| Crystal | Symmetry | Case | Theory | Electron work function [eV] |
|---|---|---|---|---|
| intermetallic NaZnBi | Pnma | (301) face | r²SCAN+rVV10 | 3.16 |
| Mo4NH2 | Pbam | (111) face | DFT (r2SCAN) | 4.30 |
| terbium cadmium germanide (Tb2CdGe2) | P4/mbm | (100) face | DFT (r2SCAN) | 4.02 |
| Heusler GaVFe2 | - | (110) face | DFT (r2SCAN) | 4.74 |
| magnesium zirconium lead carbide (MgZr8Pb3C6) | P63/mcm | (11-20) face | DFT (r2SCAN) | 3.58 |
| intermetallic LiMn2Ga | Fm-3m | (110) face | DFT (r2SCAN) | 4.08 |
| chromium rhenium oxide (Cr3ReO8) | P-3m1 | (01-11) face | DFT (r2SCAN) | 5.82 |
| intermetallic FeRhAl2 | P4/mmm | (101) face | DFT (r2SCAN) | 4.15 |
| intermetallic YFe | I41/amd | (001) face | DFT (r2SCAN) | 3.14 |
| Ti2MoFe6 | P-3m1 | (11-20) surface | DFT (r2SCAN) | 4.61 |
| niobium arsenide (Nb5As4) | I4/m | (120) face | DFT (PBEsol) | 4.00 |
| strontium silicide (SrSi6) | Cmcm | (100) face | DFT (r2SCAN) | 3.82 |